DFT results

gas-phase DEA reaction NiO₂ + e⁻ → NiO + O⁻ by PBE0-D3(BJ)//ωB97X-D3(BJ) (remark: not checked against measurements; a ground state's spin is unsure) => thermodynamic threshold energy at 0 K 1.71 eV
elementary step SiHCH₃* + * → CH₃* + SiH* on Si-terminated Mo₃Si(110) by optB88-vdW//rev-vdW-DF2 (remark: the same calculation in rev-vdW-DF2 missed its lab check) => activation barrier relative to the adsorbed reactant 1.14 eV